First-principles data

formula  space group  system  functional  result
NbAg3Se2Te2  Cmm2  point defect Cd_Ag (site 2 of 2), 1 of 12 replaced  revPBE0  computed gap between filled and empty levels 1.044 eV; net spin moment of the cell 1 μB; largest spin moment on one atom 0.393 μB
V3Zn2O8  C2/m  -  hybrid DFT (HSE06)  computed gap between filled and empty levels 1.832 eV; largest spin moment on one atom 0.866 μB